First-principles data

Within PBE, a PtSn4(001) slab (Ccce, orthorhombic) (6.5 Å thin film) is found to have a density of states within about 0.2 eV of the Fermi level of 0.521 states/eV per atom.
a MgAl2Si2(11-20) slab (P-3m1, trigonal) (6.1 Å thin film) was studied in LDA, where its density of states within about 0.2 eV of the Fermi level equals 0.334 states/eV per atom.
Within LDA, PdSe (P63/mmc) is found to have a density of states within about 0.2 eV of the Fermi level of 0.466 states/eV per atom.
Within PBE+D3(BJ), a Ba3Sr(110) slab (Fm-3m, cubic) (6.8 Å thin film) is found to have a density of states within about 0.2 eV of the Fermi level of 1.478 states/eV per atom.